Computed values

PBEsol run on Y5Pd4Ga (110) surface [P4/mmm], 9.8 Å slab finished: electron work function = 3.33 eV
PBEsol run on LaSc5Zn4, (101) surface slab, thickness: approx. 10 Å, indexing: ordered cell, substitution: Mg for outermost Sc finished: electron work function = 3.61 eV